rhombohedral SnIn2MgO6 (space group R3), +0.5% uniaxial strain along [1-100]; PBEsol; energy relative to the unstrained cell 0.185 meV/atom; uniaxial stress, positive in tension 0.987 GPa
Mg3ZnO4 (space group P3m1), +2% uniaxial strain along [0001]; r2SCAN; energy relative to the unstrained cell 2.544 meV/atom; uniaxial stress, positive in tension 3.667 GPa